Task: estimate the PBE0-D3(BJ) result for the gas-phase reaction GaH2(SiMe3) → GaH2 + SiMe3 (remark: not checked against measurements).
Answer: bond dissociation energy at 298 K (as an enthalpy) 276.8 kJ/mol and entropy of reaction, ΔS_rxn (T = 298 K, P = 1 bar) 146 J/(mol K)

Task: estimate the r²SCAN-D4//PBE0-D3(BJ) result for the gas-phase reaction GeH3(SiH3) → GeH3 + SiH3.
Answer: bond dissociation energy at 298 K (as an enthalpy) 287.0 kJ/mol

Q: What does ωB97M(2)//PBE0-D3(BJ) give for the gas-phase reaction SnCpMe3 → SnCpMe2 + Me?
A: The bond dissociation energy at 298 K (as an enthalpy) is 291.5 kJ/mol.

Task: estimate the r²SCAN-D4//PBE0-D3(BJ) result for the gas-phase reaction InCl2(SMe) → InCl2 + SMe (remark: not checked against measurements).
Answer: bond dissociation energy at 298 K (as an enthalpy) 257.5 kJ/mol

Q: What does r²SCAN-D4//PBE0-D3(BJ) give for the gas-phase reaction AlMe2(OMe) → AlMe2 + OMe (remark: not checked against measurements)?
A: The bond dissociation energy at 298 K (as an enthalpy) is 457.1 kJ/mol.

Q: What does r²SCAN-D4//PBE0-D3(BJ) give for the gas-phase reaction AlMeF2 → AlF2 + Me (remark: not checked against measurements)?
A: The bond dissociation energy at 298 K (as an enthalpy) is 330.1 kJ/mol.

Task: estimate the CCSD(T)//PBE0-D3(BJ) result for the gas-phase reaction AuMe(PF3) → AuMe + PF3.
Answer: bond dissociation energy at 298 K (as an enthalpy) 135.2 kJ/mol

Task: estimate the r²SCAN-D4//PBE0-D3(BJ) result for the gas-phase reaction Zn(acac)2(SMe2) → Zn(acac)2 + Me2S (acac: acetylacetonato) (remark: not checked against measurements).
Answer: bond dissociation energy at 298 K (as an enthalpy) 27.9 kJ/mol